{"compound": "β-ZrF4(100) carrying one extra ZrF4 formula unit", "system": "ligand transfer F* + Hhfac → hfac* + HF, which hands hfac to the added Zr atom (originally bonded to 6 F), 1.54 nm² supercell", "method": "RPBE//r2SCAN+rVV10", "remark": "r2SCAN+rVV10 missed its lab check on barriers; a lower path may exist; the saddle may be that of another motion", "activation barrier (from the adsorbed state) [eV]": 1.05, "transition-state energy (relative to the separated reactants) [eV]": 1.09, "reverse barrier (from the adsorbed products) [eV]": 0.04}